According to our DFT code (LDA), P/Ge(111) at +2.5% strain (remark: counted from the hydrogen-terminated face) has a Δ(surface stress) of 3.39 N/m.

According to DFT-HSE06, K1 Sb1 Zn1 (P6₃/mmc) has a theoretical minimum direct band gap of 1.42 eV.

According to our DFT code (PBE), NbN on nitride planes Al·Al·Al·Al·Ga·Ga·Ga on GaN at −1.5% strain, In in channel plane 2 (remark: planes in order from the GaN) has a 2DEG density of 7.13 10¹²/cm², a barrier height (mean) of 1.44 eV, a lowest buckling distance among the nitride planes of 0.60 Å, a depth of the two-dimensional electron gas of 3.87 Å and a sub-band splitting of 0.929 eV.

At the DFT-r2SCAN level, Cu1 Li1 Nb2 S4 (R3̄m) shows a Wulff-shape surface energy Σγ_hkl A_hkl/ΣA_hkl of 1.00 J/m2, an area fraction of the dominant facet family in the Wulff shape of 42 %, an equilibrium morphology flatness of 1.69, an elongation of the equilibrium morphology of 1 and a formation energy at a particle size of 5 nm of -1.065 eV per atom.

At the VASP (PBE) level, a 10-µm-thick diamond-cubic carbon drift layer doped at 8×10¹⁵ cm⁻³ (remark: an upper limit) shows a base-10 logarithm of the tunnel current density at breakdown of -20 A/cm².

At the DFT-r2SCAN level, Al1 Be4 Ni1 (R3m) shows a net magnetization of 0.00 μ_B/atom.

At the DFT-r2SCAN level, Ba5 H3 Pd2 (C2/m) shows a volume per atom of 29.5 Å³/atom.

According to our DFT code (PBE), CoSi2 on Si, type B, 1/3 B in plane 2, doped to 2.5 × 10²⁰ cm⁻³ has an interfacial work of separation of 2.65 J/m2, a depth of the Fermi energy within the bands of the slab itself of 0.071 eV and a decimal logarithm of the specific contact resistivity ρ_c on the p-doped semiconductor of -9.16 Ω cm².

According to DFT-r2SCAN, Li2 O4 Te1 (P2/c) has a theoretical minimum direct band gap of 3.20 eV.

At the DFT-r2SCAN level, Cd1 Mo2 S6 Zr1 (P6₃/mcm) shows a volume per atom of 19.2 Å³/atom.

According to learned potential, on a structure that it relaxed and DFT didn't, an Ag3 Br1 S1(100) slab (Fmm2) has a MLIP adsorption energy of CO (MLIP-relaxed structure) of -0.38 eV.

According to our DFT code (LDA), D in Ir with 220 ppm Ru at 530 °C has a migration barrier of 0.476 eV, a trap binding energy (E_B) of 0.0791 eV, a log10(K_S,app [mol/(m³ Pa^½)]) of -4.66 and a log₁₀[Φ/(mol m⁻¹ s⁻¹ Pa^(−1/2))] of -14.53.

At the BEEF-vdW level, Ag1 Pd2 Re2 (P3̄m1) shows a mass per unit volume of 14.60 g/cm3 and a density of states at the Fermi level of 0.82 per eV per atom.

At the HSE06 with charged-cell correction level, WSe₂:Nb ([Nb] = 10^20.7 cm⁻³, growth temperature 1100 °C, anion share 0.45) shows a thermal ionisation energy of the acceptor of 0.139 eV.

According to our DFT code (LDA, charged gate), the 2% tensile-strained Br–Ge₁Si₁–Br slab with a sheet electron concentration of 25×10¹² cm⁻² has an electric-field-induced band gap shift of 19 meV and a capacitive effective thickness of 1.51 nm.

According to DFT-r2SCAN, Be3HCO3(OH) (Pm) has a formation enthalpy of -2.02 eV per atom.

According to r2SCAN+rVV10, a F1 Hf1 N1(0001) slab (R3̄m) has a surface energy σ of 0.69 J/m2.

At the DFT-r2SCAN level, Be2SiO4 (I-42d) shows an optical dielectric constant calculated with r2SCAN of 2.93.

At the r2SCAN+rVV10 level, a Ba1 Sc1 Si1(001) slab (P4/nmm) shows a surface energy σ of 0.44 J/m2.

At the HSE (33% exact exchange) defect energies with PBEsol corrections in mass action level, GaAs, doped with 10^15.5 cm⁻³ C, grown at 550 °C with anion share 0.6 shows a log₁₀ of the hole density in cm⁻³ of 15.50 and a compensating charge density (log10 of the value in cm⁻³) of 12.57.

At the DFT-HSE06 level, sulvanite-type Cu₃VSe₄ shows a theoretical band gap of 1.73 eV.

At the DFT-HSE06 level, BaLuInO4 (Pnma) shows a theoretical minimum direct band gap of 4.34 eV.

At the DFT-r2SCAN level, F6 Na1 Tl2 Y1 (Fm3̄m) shows a theoretical band gap of 4.97 eV.

At the RPBE level, the (11-21) surface of LaMgGa (P-62m) shows a N adsorption energy (RPBE) of -1.34 eV.